Simulation summary

## clean Ge(111)-(2×2) with adatoms, reaction P(SiH3)3(g) → P(SiH3)2* + SiH3* (dissociative adsorption; P(SiH3)2 goes to the Ge adatom and SiH3 to the Ge rest atom) at an adatom and the nearest rest atom (bare Ge and bare Ge), 1.66 nm² cell
r2SCAN+rVV10 results
zero-point correction to the activation barrier (from the adsorbed state): 0.00 eV
zero-point correction to the transition-state energy (relative to the separated reactants): 0.01 eV
zero-point correction to the adsorption energy before reaction: 0.01 eV
zero-point correction to the reaction energy (from the separated reactants to the product): 0.00 eV

## a-Si3N4 with coverages of 4.3 nm⁻² for F and 4.3 nm⁻² for NH, etch step (*N)3SiF + CF4(g) → (*N)2SiF2 + *N(CF3) (CF4 breaking the Si-N back bond), at the Si that starts bonded to F at 1.58, N at 1.73, N at 1.77 and N at 1.80 Å, whose 1.73 Å bond breaks, 1.16 nm² cell
r2SCAN+rVV10 results
remark: a structure isn't fully relaxed; one patch of a glass that a learned potential made; one site of one small amorphous model; the surface is metastable, as it has a lower form
zero-point correction to the activation barrier (from the adsorbed state): -0.05 eV
zero-point correction to the transition-state energy (relative to the separated reactants): -0.04 eV

## amorphous SiO2 with 4.1 OH per nm², reaction O-H* + O-SnMe3* → (O)2SnMe2* + CH4 (later ligand exchange; following O-H* + SnMe4 → O-SnMe3* + CH4; the grafted Sn is bonded to one O of the surface), 1.45 nm² cell
r2SCAN+rVV10 results
remark: one patch of a glass that a learned potential made
zero-point correction to the activation barrier: -0.11 eV